{"formula": "Li2GeSe3", "sg": "Imm2, #44", "xc": "BLYP", "transverse speed of sound in a polycrystal [km/s]": 1.877, "elastic Debye temperature [K]": 211.8}
{"formula": "CaY3Au4Li4", "sg": "Cm, #8", "xc": "PET-MAD-S 1.6 (machine-learned potential)", "transverse speed of sound in a polycrystal [km/s]": 1.390, "elastic Debye temperature [K]": 169.8}
{"formula": "ZnInGaS3Te", "sg": "P1, #1", "xc": "PBEsol", "transverse speed of sound in a polycrystal [km/s]": 2.160, "elastic Debye temperature [K]": 246.4}
{"formula": "Cr6AlGa2C3", "sg": "C2/m, #12", "xc": "MACE-MPA-0 (machine-learned potential)", "transverse speed of sound in a polycrystal [km/s]": 3.796, "elastic Debye temperature [K]": 566.1}
{"formula": "MgBe2Se3", "sg": "Cc, #9", "xc": "PBEsol", "transverse speed of sound in a polycrystal [km/s]": 2.876, "elastic Debye temperature [K]": 354.1}
{"formula": "Li3NbSe2Te2", "sg": "Cmm2, #35", "xc": "PBEsol", "transverse speed of sound in a polycrystal [km/s]": 1.123, "elastic Debye temperature [K]": 117.6}
{"formula": "cotunnite-type MgH2", "xc": "PBEsol", "transverse speed of sound in a polycrystal [km/s]": 4.303, "elastic Debye temperature [K]": 711.5}
{"formula": "CuAu2Ag6Sn3", "sg": "C2/m, #12", "xc": "r2SCAN", "transverse speed of sound in a polycrystal [km/s]": 1.363, "elastic Debye temperature [K]": 174.2}
{"formula": "Li3Nb2VCo3Al3", "sg": "Imm2, #44", "xc": "revPBE0", "transverse speed of sound in a polycrystal [km/s]": 4.166, "elastic Debye temperature [K]": 592.6}
{"formula": "Ga2In5P7", "sg": "Imm2, #44", "xc": "PET-OMat-S (machine-learned potential)", "transverse speed of sound in a polycrystal [km/s]": 2.816, "elastic Debye temperature [K]": 319.8}
{"formula": "CsRb3Br3I", "sg": "Amm2, #38", "xc": "PBEsol", "transverse speed of sound in a polycrystal [km/s]": 1.305, "elastic Debye temperature [K]": 122.8}
{"formula": "GaAl2P3", "sg": "C222", "xc": "PBEsol", "transverse speed of sound in a polycrystal [km/s]": 4.036, "elastic Debye temperature [K]": 489.4}